DFT results

Formula; Symmetry; Case; Theory; Remark; Result
Rh2AgAu3Zn6; I4mm; -; r²SCAN+SOC; -; cell volume per atom 14.8 A^3/atom
lead tin sulfide (Pb4SnS5); R-3m; (11-20)-oriented surface, 4.2 Å film; r2SCAN meta-GGA; doubtful: it includes the strain energy of another functional's geometry; surface energy γ 0.17 J/m²
mercury zinc selenide (HgZnSe2); Cm; -; DFT (PBEsol); doubtful: the gap is so narrow that the bands may be crossed or inverted; calculated minimum direct energy gap 0.033 eV
chalcopyrite ZnGeSb2; -; -; HSE06 hybrid DFT; -; formation enthalpy -0.07 eV atom⁻¹
cesium rubidium silver telluride (CsRbAg6Te4); C2/m; -; rev-vdW-DF2; -; formation enthalpy -0.30 eV atom⁻¹
Ti7Fe5Co intermetallic; Cm; -; SevenNet-0 (machine-learned potential); -; cell volume per atom 13.5 A^3/atom
triiron silicide; Fm-3m; Cr dopant on a Si site, 1 in 8; DFT (PBEsol); doubtful; "DOS near E_F (about ±0.4 eV) 0.927 states/eV per atom; spin polarisation in the vicinity of the Fermi level 19.41 %; net μ_spin per cell 36.84 μ_B; largest atomic spin magnetic moment 2.528 μ_B"
barium strontium bismuth fluoride (BaSrBiF2); I4mm; -; SevenNet-0 (machine-learned potential); -; cell volume per atom 26.7 A^3/atom
La4SnPTe2; P2/m; neutral P on the Te site (site 2 of 2), 32-atom cell, from the pure elements; HSE06 hybrid DFT; doubtful: it includes the strain energy of another functional's geometry; ΔE_f 0.46 eV
K2TeI4; I4/mmm; -; AM05; -; electron effective mass 0.49 m0
TiCrGa6; P4/mmm; -; DFT (PBEsol); -; magnetic moment 0.22 μB per atom
NbRhSi; Pnma; Au substituting for Rh, 1 in 8; DFT (PBEsol); -; DOS near E_F (about ±0.4 eV) 0.444 states/eV per atom
Cu2Ge3O8(100) slab; C2/m; 9.6 Å film; DFT (PBEsol); not the ground state; E_vac − E_CBM 6.05 eV
Cd2Hg3S3Se2(010) slab; Imm2; 6.3 Å film; r²SCAN+D3(BJ)-ATM; -; surface energy γ 0.41 J/m²
MgGeNb2O8; Cm; Mo dopant on a Nb site (site 2 of 2), 1 in 8; r²SCAN+D3(BJ)-ATM; -; "net μ_spin per cell 1 μ_B; largest atomic spin magnetic moment 0.483 μ_B"
RhCu4Zn5; P4/mmm; -; DFT (PBEsol); -; "DOS near E_F (about ±0.2 eV) 0.275 states/eV per atom; Voigt–Reuss–Hill shear modulus 49.97 GPa; Young's modulus E in the Hill approximation 134.6 GPa; elastic stiffness c11 170.9 GPa; elastic stiffness c12 131.7 GPa; elastic stiffness c13 137.2 GPa"